Task: estimate the ωB97M-V//r2SCAN+rVV10 result for CoCp(CO)2 adsorbed on Si(100)-(2×1), with one F on each dimer atom (coverage 0.85 per nm², reacted: 1 of its O on 1 Si, 1 of its C on 1 Si, inserted into a surface bond, and in the surface 1 Si-Si bond opened) (remark: not checked against measurements; other products may be lower).
Answer: adsorption energy with surface reaction, referenced to the gas-phase molecule (exothermic negative) -0.51 eV

Task: estimate the rev-vdW-DF2 result for AlMe3 adsorbed on bare Ru(0001) (coverage 0.99 per nm², reacted: split into AlCH3 (on Ru) and 2 × CH3 (on Ru), 2 Al-C bonds opened) (remark: the same calculation in r2SCAN+rVV10 missed its lab check; counts from the monomer, though the vapour can be largely dimers; other products may be lower).
Answer: adsorption energy with surface reaction, referenced to the gas-phase molecule (exothermic negative) -2.93 eV

Q: What does r2SCAN+rVV10 give for ZrCp(NMe2)3 adsorbed on bare C54-TiSi2(001) (coverage 0.64 per nm², reacted: split into ZrC9H17N2 (on Si and Ti) and C2H6N (on Ti), 1 Zr-N bond opened) (remark: not checked against measurements; the thin slab distorts; the surface is metastable, as it has a lower form; other products may be lower)?
A: The adsorption energy with surface reaction, referenced to the gas-phase molecule (exothermic negative) is -2.72 eV.

Task: estimate the HSE06-D3//r2SCAN+rVV10 result for XeF2 on beta-Si3N4 (0001) having 6.0 NH2/nm² plus 6.0 NH/nm² (coverage 0.67 per nm², reacted: split into Xe (unbound), F (unbound) and F (on Si), 2 Xe-F bonds opened) (remark: not checked against measurements).
Answer: adsorption energy with surface reaction, referenced to the gas-phase molecule (exothermic negative) -3.08 eV

Task: estimate the rev-vdW-DF2 result for TiBr4 adsorbate on the clean (110) surface of molybdenum (coverage 0.89 per nm², reacted: split into TiBr2 (on Mo) and 2 × Br (on Mo), 2 Br-Ti bonds opened) (remark: the same calculation in r2SCAN+rVV10 missed its lab check; other products may be lower).
Answer: adsorption energy with surface reaction, referenced to the gas-phase molecule (exothermic negative) -4.42 eV

Q: What does ωB97M-V//r2SCAN+rVV10 give for XeF2 on the bare (110) surface of rutile SnO2 (coverage 0.78 per nm², reacted: split into XeF (on O) and F (on Sn), 1 Xe-F bond opened) (remark: not checked against measurements; depends on the slab's thickness; other products may be lower)?
A: The adsorption energy with surface reaction, referenced to the gas-phase molecule (exothermic negative) is -2.30 eV.

Q: What does HSE06-D3//r2SCAN+rVV10 give for SiH4 on dried a-SiO2, free OH density 1.4 × 10¹⁴ cm⁻², with strained, exposed Si (coverage 0.69 per nm², reacted: split into SiH3 (on O) and H (on Si), 1 Si-H bond opened) (remark: the same calculation in r2SCAN+rVV10 missed its lab check; one small patch, and a learned potential made the glass; the surface is metastable, as it has a lower form; other products may be lower)?
A: The adsorption energy with surface reaction, referenced to the gas-phase molecule (exothermic negative) is -1.54 eV.

Q: What does rev-vdW-DF2//r2SCAN+rVV10 give for HCOOH on clean AlN(10-10) (coverage 1.08 per nm², reacted: split into CHO2 (on Al) and H (on N), 1 O-H bond opened) (remark: not checked against measurements; other products may be lower)?
A: The adsorption energy with surface reaction, referenced to the gas-phase molecule (exothermic negative) is -4.01 eV.

Task: estimate the HSE06-D3//r2SCAN+rVV10 result for AlMe2Cl adsorbed on bare anatase TiO2(001) (coverage 0.78 per nm², reacted: split into AlCH3Cl (on O and Ti) and CH3 (on Ti), 1 Al-C bond opened) (remark: not checked against measurements; the real surface's reconstruction is left out; counts from the monomer, though the vapour can be largely dimers; other products may be lower).
Answer: adsorption energy with surface reaction, referenced to the gas-phase molecule (exothermic negative) -4.41 eV

Q: What does rev-vdW-DF2 give for HBr adsorbed on TiN(111) with a full monolayer of NH at the next N lattice sites (coverage 1.08 per nm², reacted: split into Br (unbound) and H (on N), 1 Br-H bond opened) (remark: not checked against measurements; an idealized termination; other products may be lower)?
A: The adsorption energy with surface reaction, referenced to the gas-phase molecule (exothermic negative) is -0.89 eV.

Task: estimate the rev-vdW-DF2 result for Si2Cl6 adsorbate on the clean (111) surface of rhodium (coverage 1.01 per nm², reacted: split into 2 × SiCl2 (on Rh) and 2 × Cl (on Rh), 1 Si-Si and 2 Si-Cl bonds opened) (remark: the same calculation in r2SCAN+rVV10 missed its lab check; other products may be lower).
Answer: adsorption energy with surface reaction, referenced to the gas-phase molecule (exothermic negative) -5.07 eV

Task: estimate the HSE06-D3//r2SCAN+rVV10 result for InMe3 adsorbed on bare α-Al2O3(0001) (coverage 0.73 per nm², reacted: split into InCH3 (on O) and 2 × CH3 (on Al), 2 In-C bonds opened) (remark: not checked against measurements; other products may be lower).
Answer: adsorption energy with surface reaction, referenced to the gas-phase molecule (exothermic negative) -3.38 eV

Q: What does r2SCAN+rVV10 give for RuCpEt(CO)2 adsorbed on bare θ-TaN(0001), ending in Ta (coverage 1.12 per nm², reacted: split into RuC7H5O2 (on Ta) and C2H5 (on Ta), 1 Ru-C bond opened) (remark: this method missed its lab check; the surface is metastable, as it has a lower form; other products may be lower)?
A: The adsorption energy with surface reaction, referenced to the gas-phase molecule (exothermic negative) is -8.54 eV.

Task: estimate the rev-vdW-DF2//r2SCAN+rVV10 result for AlMe2(OiPr) adsorbed on Si0.5Ge0.5(100)-(2×1), with one Cl on each dimer atom (coverage 0.82 per nm², reacted: split into AlC4H10OCl (with Cl from the surface, unbound) and CH3 (on Ge), 1 Al-C bond opened) (remark: not checked against measurements; one random arrangement of the alloy; counts from the monomer, though the vapour can be largely dimers; other products may be lower).
Answer: adsorption energy with surface reaction, referenced to the gas-phase molecule (exothermic negative) -1.42 eV

Q: What does rev-vdW-DF2 give for SiMe3(NHSiMe3) adsorbed on bare β-Mo2N(001) (coverage 0.69 per nm², reacted: split into Si2C5H16N (on Mo) and CH3 (on Mo), 1 Si-C bond opened) (remark: the same calculation in r2SCAN+rVV10 missed its lab check; the surface is metastable, as it has a lower form; other products may be lower)?
A: The adsorption energy with surface reaction, referenced to the gas-phase molecule (exothermic negative) is -1.66 eV.

Q: What does RPBE give for HCl adsorbate on the clean (0001) surface of rhenium (coverage 0.95 per nm², reacted: split into Cl (on Re) and H (on Re), 1 Cl-H bond opened) (remark: the same calculation in r2SCAN+rVV10 missed its lab check; other products may be lower)?
A: The adsorption energy with surface reaction, referenced to the gas-phase molecule (exothermic negative) is -1.74 eV.

Task: estimate the r2SCAN+rVV10 result for MoO2Cl2 on pristine cubic (bixbyite) Y2O3(111) (coverage 0.52 per nm², reacted: split into MoO2Cl (on O and Y) and Cl (on Y), 1 Mo-Cl bond opened) (remark: not checked against measurements; other products may be lower).
Answer: adsorption energy with surface reaction, referenced to the gas-phase molecule (exothermic negative) -4.35 eV

Q: What does rev-vdW-DF2//r2SCAN+rVV10 give for HF on the bare (110) surface of rutile GeO2 (coverage 0.93 per nm², reacted: split into F (on Ge) and H (on O), 1 F-H bond opened) (remark: not checked against measurements; depends on the slab's thickness)?
A: The adsorption energy with surface reaction, referenced to the gas-phase molecule (exothermic negative) is -1.61 eV.

Task: estimate the vdW-DF2 result for ZnEt2 adsorbed on bare Al(111) (coverage 0.91 per nm², reacted: split into ZnC2H5 (on Al) and C2H5 (on Al), 1 Zn-C bond opened) (remark: the same calculation in r2SCAN+rVV10 missed its lab check; other products may be lower).
Answer: adsorption energy with surface reaction, referenced to the gas-phase molecule (exothermic negative) -0.88 eV

Q: What does HSE06-D3//r2SCAN+rVV10 give for CF3COOH adsorbed on bare Cu2O(111) (coverage 0.81 per nm², reacted: split into C2O2F3 (on Cu) and H (on O), 1 O-H bond opened) (remark: not checked against measurements; other products may be lower)?
A: The adsorption energy with surface reaction, referenced to the gas-phase molecule (exothermic negative) is -1.85 eV.

Task: estimate the rev-vdW-DF2 result for TaCl5 adsorbed on bare RuAl(110) (coverage 1.00 per nm², reacted: split into TaCl4 (on Al and Ru) and Cl (on Al and Ru), 1 Ta-Cl bond opened) (remark: the same calculation in r2SCAN+rVV10 missed its lab check; other products may be lower).
Answer: adsorption energy with surface reaction, referenced to the gas-phase molecule (exothermic negative) -3.74 eV

Q: What does rev-vdW-DF2//r2SCAN+rVV10 give for HBr adsorbed on amorphous HfO2 with 6.7 F per nm² (coverage 0.84 per nm², reacted: split into Br (on Hf) and H (on O), 1 Br-H bond opened) (remark: not checked against measurements; one small patch, and a learned potential made the glass; the surface is metastable, as it has a lower form; other products may be lower)?
A: The adsorption energy with surface reaction, referenced to the gas-phase molecule (exothermic negative) is -1.19 eV.

Q: What does r2SCAN+rVV10 give for C2H5OH* on an otherwise adsorbate-free Ta(110) facet (coverage 0.81 per nm², reacted: split into C2H5O (on Ta) and H (on Ta), 1 O-H bond opened) (remark: this method missed its lab check; other products may be lower)?
A: The adsorption energy with surface reaction, referenced to the gas-phase molecule (exothermic negative) is -3.86 eV.

Q: What does r2SCAN+rVV10 give for HCl on unterminated 4H-SiC(11-20) (coverage 0.93 per nm², reacted: split into Cl (on Si) and H (on C), 1 Cl-H bond opened) (remark: this method missed its lab check; other products may be lower)?
A: The adsorption energy with surface reaction, referenced to the gas-phase molecule (exothermic negative) is -3.34 eV.

Task: estimate the rev-vdW-DF2 result for trisilylamine adsorbed on bare Pt(111) (coverage 0.94 per nm², reacted: split into Si3NH3 (on Pt) and 6 × H (on Pt), 6 Si-H bonds opened) (remark: the same calculation in r2SCAN+rVV10 missed its lab check).
Answer: adsorption energy with surface reaction, referenced to the gas-phase molecule (exothermic negative) -6.61 eV

Task: estimate the RPBE-D3//r2SCAN+rVV10 result for HfCp2Cl2 adsorbed on hydroxylated monoclinic ZrO2(-111), with 4.5 bridging OH per nm² (coverage 0.75 per nm², reacted: split into HfC10H10Cl (on O) and Cl (on Zr), 1 Hf-Cl bond opened) (remark: not checked against measurements; other products may be lower).
Answer: adsorption energy with surface reaction, referenced to the gas-phase molecule (exothermic negative) -1.73 eV

Q: What does HSE06-D3//r2SCAN+rVV10 give for HfCl4 on the 2×1 Ge(100) surface, each dimer half OH- and half H-terminated, with the OH ends all on one side of the row (coverage 0.78 per nm², reacted: split into HfOHCl3 (with OH from the surface, on O) and Cl (on Ge), 1 Hf-Cl bond opened) (remark: not checked against measurements; other products may be lower)?
A: The adsorption energy with surface reaction, referenced to the gas-phase molecule (exothermic negative) is -1.92 eV.

Q: What does vdW-DF2 give for ZnEt2 adsorbed on bare NiSi(010), in the setting Pnma, whose b is the shortest axis (coverage 0.44 per nm², reacted: split into ZnC2H5 (on Ni and Si) and C2H5 (on Si), 1 Zn-C bond opened) (remark: not checked against measurements; the thin slab distorts; the surface is metastable, as it has a lower form; other products may be lower)?
A: The adsorption energy with surface reaction, referenced to the gas-phase molecule (exothermic negative) is -1.85 eV.

Task: estimate the vdW-DF2 result for GeCl4 adsorbed on bare Co(0001) (coverage 1.19 per nm², reacted: split into Ge (on Co) and 4 × Cl (on Co), 4 Ge-Cl bonds opened) (remark: the same calculation in r2SCAN+rVV10 missed its lab check).
Answer: adsorption energy with surface reaction, referenced to the gas-phase molecule (exothermic negative) -3.62 eV

Q: What does ωB97M-V//r2SCAN+rVV10 give for AlMe2Cl adsorbed on bare tetragonal SrTiO3(001), TiO2-ended (coverage 0.83 per nm², reacted: split into AlCH3 (on O and Sr), CH3 (on Ti) and Cl (on Ti), 1 Al-C and 1 Al-Cl bonds opened) (remark: not checked against measurements; the real surface's reconstruction is left out; counts from the monomer, though the vapour can be largely dimers; other products may be lower)?
A: The adsorption energy with surface reaction, referenced to the gas-phase molecule (exothermic negative) is -3.65 eV.

Task: estimate the rev-vdW-DF2//r2SCAN+rVV10 result for atomic O adsorbed on diamond(111), with one H on each top C atom (coverage 1.14 per nm², reacted: OH (with H from the surface, on C)) (remark: not checked against measurements; other products may be lower).
Answer: adsorption energy with surface reaction, referenced to the gas-phase molecule (exothermic negative) -4.70 eV

Task: estimate the RPBE-D3//r2SCAN+rVV10 result for HfCp2Me2 adsorbed on bare monoclinic WO3(001) (coverage 0.92 per nm², reacted: split into HfC11H13 (on O) and CH3 (on O), 1 Hf-C bond opened) (remark: not checked against measurements; electrons probably enter the slab's conduction band, so it's sensitive to the cell and method; other products may be lower).
Answer: adsorption energy with surface reaction, referenced to the gas-phase molecule (exothermic negative) -2.20 eV